Simulation summary

We ran GGA-PBEsol on L10 NiPt (space group P4/mmm) and found that its volume is 12.8 Å³/atom.